[r²SCAN] a-InGaZnO (In:Ga:Zn = 5:1:6), Zn atom (bonded to 4 O at 1.97 to 2.05 Å), pristine, quenched model 2 (remark: such values missed their lab check; a learned potential made the glass): ⁶⁷Zn quadrupole coupling constant (C_Q) = 16.6 MHz, quadrupolar asymmetry parameter η_Q = 0.65